DFT results

ordered Sn0.5Ge0.5S0.5Se1.5 (#156); rVV10 (remark: doubtful: differences from other cells or methods may come from unequal k-meshes, smearings or other settings; without LO-TO splitting); highest zone-center phonon frequency: 297 cm-1
NbIrGe (#187); HSE06 (remark: without LO-TO splitting); highest zone-center phonon frequency: 263 cm-1
RbNaZnS2 (#15); PET-OMat-S+D3(BJ) (machine-learned potential) (remark: without LO-TO splitting); highest zone-center phonon frequency: 333 cm-1
GdBr2I (#63); PBEsol (remark: without LO-TO splitting); highest zone-center phonon frequency: 166 cm-1
In2Al2AsBi3 (#156); r²SCAN (remark: without LO-TO splitting); highest zone-center phonon frequency: 336 cm-1
RaAuSF (#129); PET-MAD-S 1.6 (machine-learned potential) (remark: without LO-TO splitting); highest zone-center phonon frequency: 257 cm-1
ordered Ge0.2Si0.8C (#82); GFN1-xTB (tight binding) (remark: without LO-TO splitting); highest zone-center phonon frequency: 738 cm-1
Lu2AsBi (#166), +2.4% biaxial strain in (0001), no Poisson relaxation; r²SCAN (remark: without LO-TO splitting); highest zone-center phonon frequency: 153 cm-1